DFT results

At the r²SCAN-L level, Zr2Si [I4/mcm] shows a N(E) within ~0.4 eV of EF of 0.585 states/eV per atom.

At the DFT (PBEsol) level, Al5CdCo6Si3 [#157] (pair arrangement: intermediate) (remark: doubtful) shows an energy change ΔE on forming the pair from isolated defects of -0.181 eV.

At the TM level, Si substituting for As (Si_As) (site 1 of 2) in ordered Ga0.5Al0.5P0.25As0.75 [#42] (1/12 substitution) (remark: doubtful: it includes the strain energy of another functional's geometry) shows a substitutional energy of 1.89 eV.

According to DFT (PBEsol), In2LaPd8 [#2] has a N(E) within ~0.4 eV of EF of 0.428 states/eV per atom.

At the DFT (r2SCAN) level, In3Mg3Pt2Rh(10-10) [#189] (t_film = 6.7 Å) shows a N(E) within ~0.2 eV of EF of 0.485 states/eV per atom.

At the DFT (PBEsol) level, Ta substituting for Ge in stannite Cu2HgGeS4 [I-42m] (1 in 4) shows a calculated largest eigenvalue gap in the neighborhood of the Fermi level of 0.236 eV and a calculated gap between the highest occupied and lowest unoccupied levels of 0.000 eV. When undoped Cu2HgGeS4 (high-temperature orthorhombic, Pmn21) is measured, the band gap is 1.6 eV.

At the PET-MAD-S 1.6 (machine-learned potential) level, MgZnCdS2Se [Cc] shows a speed of sound (shear waves, polycrystal) of 2.274 km/s and a Debye temperature ΘD from the average sound velocity of 265.8 K.

At the DFT (PBEsol) level, GaHf6P2(10-10) [#189] (t_film = 12.3 Å) shows a calculated bandgap energy of 0.00 eV.

According to HISS, Li2GeF6 [P42/mnm] has a calculated Eg (direct) of 10.14 eV.

According to MGGAC, Br2S2Zr [#2] has a calculated Eg (direct) of 1.885 eV.

According to PET-OMat-S (machine-learned potential), As4HfNi2Pd2TiZr [#6] has a bulk modulus K of 128 GPa.

At the DFT (LDA) level, GaTi(001) [#141] (t_film = 14.4 Å) shows a calculated bandgap energy of 0.00 eV.

According to DFT (LDA), Cd2HgS2Te(100) [#119] (t_film = 6.5 Å) has an electron affinity of 4.65 eV.

According to hybrid DFT (HSE06), the (10-10) surface of Y6MnAs2 [P-62m] (6.7 Å film) has a N(E) within ~0.2 eV of EF of 0.443 states/eV per atom and a maximum site-projected spin moment of 4.246 Bohr magnetons.

According to WC, Co4Fe(110) [#87] (t_film = 13.2 Å) (remark: doubtful: it includes the strain energy of another functional's geometry) has a surface formation energy of 3.15 J m-2.

At the DFT (r2SCAN) level, La4Sc [#139] shows a V/N of 34.4 Å³ per atom.

According to DFT (PBEsol), the (311) surface of Ta [Im-3m] (6.4 Å film) has an E_vac − EF of 3.98 eV. In the lab, Ta (Im-3m) shows a work function of 4 eV.

According to rMS-RPBEl, Ga2IrSc(110) [#63] (t_film = 11.5 Å) (remark: doubtful: it includes the strain energy of another functional's geometry) has a surface formation energy of 1.84 J m-2.

According to hybrid DFT (HSE06), AlLa2Pt(11-20) [#160] (t_film = 11.3 Å) (remark: doubtful: it includes the strain energy of another functional's geometry) has a surface formation energy of 1.08 J m-2.

According to BEEF-vdW, a neutral Nb-on-Pt antisite (next to 2 Nb and 10 Pt) in NbPt7 [C2/m] (32-atom cell) has a N(E) within ~0.4 eV of EF of 0.756 states/eV per atom.

According to DFT (r2SCAN), AlRe8TiZr2 [#156] has a N(E) within ~0.4 eV of EF of 0.737 states/eV per atom and a mixing enthalpy with respect to P3m1 Ti3Re8Al and P3m1 Zr3Re8Al of -0.067 meV per atom.

According to GAM, a neutral Ti vacancy (site 3 of 3) in ZrTi3NbN5 [R3m] (40-atom cell, from the pure elements) (remark: doubtful: it includes the strain energy of another functional's geometry) has a formation enthalpy of 1.97 eV.

According to DFT (r2SCAN), AlTi2 [#62] has an a of 5.157 Å, a length of lattice vector b of 4.549 Å, a cell parameter along the c axis of 8.453 Å, a density ρ of 4.111 g/cm³, an average nearest-neighbor distance of 2.777 Å and a shortest nearest-neighbor distance of 2.776 Å.

According to DFT (PBEsol), HfRh3 [#221] has a N(E) within ~0.4 eV of EF of 0.923 states/eV per atom.